{"compound": "La4PtO8", "space_group": "Cmmm", "system": "on the lattice of La4NiO8", "method": "PBEsol", "me* [mₑ]": 0.55}
{"compound": "Ge3Si4C3", "space_group": "#160", "system": "at 4.5 GPa", "method": "r2SCAN", "cell volume per atom [Å^3/atom]": 14.5}
{"compound": "copper germanide", "space_group": "#221", "system": "+2.25% shear strain between [001] and [110]", "method": "PBEsol", "calculated electronic band gap [eV]": 0.00}
{"compound": "MnRhCoSi", "space_group": "#216", "system": "-3% biaxial strain in the (001) plane, other dimensions held", "method": "LDA", "orbital moment of the most magnetic element [Bohr magnetons]": 0.033}
{"compound": "Ta4Mo3", "space_group": "#12", "method": "EAM (force field)", "K0 [GPa]": 216}
{"compound": "BaSrCaPbSe4", "space_group": "#2", "system": "P2/m order", "method": "B1WC", "calculated electronic band gap [eV]": 2.86}
{"compound": "Ta3Cr2", "space_group": "#139", "system": "+3.6% biaxial strain in the (001) plane", "method": "BEEF-vdW", "density of states within about 0.2 eV of the Fermi energy [states/eV per atom]": 1.154, "total energy per atom referenced to zero strain [meV/atom]": 39.21, "half-trace of the in-plane stress tensor (compression negative) [GPa]": 10.94}
{"compound": "CoPtNi6Si8", "space_group": "#6", "system": "-2% biaxial strain in the (001) plane", "method": "r2SCAN", "cell volume per atom [Å^3/atom]": 12.0}